DFT results

Compound  Space group  Theory  Volume [Å³/atom]
Ir5Bi  P-1  r²SCAN  18.3
In4C  Pm-3m  r²SCAN  22.1